With DFT (r2SCAN), we obtain for MnCu₆Zn (C2/m) a volume of 12.1 Å³/atom.